Simulation summary

With r2SCAN with a full core hole, we obtain for an O atom (neighbours Ga at 1.86 Å (which has 4 O), Zn at 1.92 Å (3 O), In at 2.21 Å (5 O)) in InGaZnO$_4$ in a low-density amorphous state at 4.75 g/cm³ (non-defective cell, melt-quench realization 8, spectrum broadened by 1 eV, photon energies calibrated using the experimental ZnO peak) (remark: such values missed their lab check; a learned potential made the glass) an O K-edge absorption onset at a cross section of 0.25 Mb of 531.82 eV, a center of mass of the O K-edge XAS spectrum between 528 and 548 eV of 538.42 eV, a photon energy of the 1st of 4 absorption maxima at the oxygen K edge of 533.2 eV, a photon energy of O K-edge absorption peak 2 of 4 of 537.0 eV, an O K-edge XANES peak position (peak 3 of 4) of 542.8 eV and an O K-edge XANES peak energy (peak 4 of 4) of 546.5 eV.
Calculations on an O atom (neighbours Ga at 1.87 Å (which has 4 O), Ga at 1.92 Å (4 O), Ga at 1.92 Å (4 O); 2.08 Å from the defect) at an O vacancy (charge +2; the missing O was bonded to 4 Ga; nearest metals Ga at 2.0 Å, Ga at 2.1 Å, Ga at 2.3 Å, Ga at 2.4 Å and Ga at 3.6 Å) in amorphous gallium zinc oxide with an atomic Ga:Zn ratio of 5:1 (broadened by 1 eV, energy scale aligned to the experimental peak of ZnO) with r2SCAN with a full core hole (remark: such values missed their lab check; a learned potential made the glass) yield an O K-edge absorption onset at a cross section of 0.25 Mb of 533.04 eV, a center of mass of the O K-edge XAS spectrum between 528 and 548 eV of 538.51 eV and a position of the only O K-edge absorption peak of 534.8 eV.
With LAK with a full core hole on r2SCAN geometries, we obtain for an O atom (neighbours Ga at 1.92 Å (which has 5 O), Zn at 1.96 Å (4 O), Zn at 2.08 Å (4 O), In at 2.11 Å (6 O)) in amorphous oxide with a metal composition of In:Ga:Zn = 1:2:1 (defect-free melt-quenched model 8, after rearrangement to a lower-energy configuration, 1 eV broadening, energies calibrated against the measured peak of ZnO) (remark: such values missed their lab check; a learned potential made the glass) an O K-edge absorption onset at a cross section of 0.25 Mb of 532.36 eV, a center of mass of the O K-edge XAS spectrum between 528 and 548 eV of 538.93 eV, a photon energy of the 1st of 3 absorption maxima at the oxygen K edge of 534.4 eV, a photon energy of O K-edge absorption peak 2 of 3 of 540.3 eV and an O K-edge XANES peak position (peak 3 of 3) of 546.6 eV.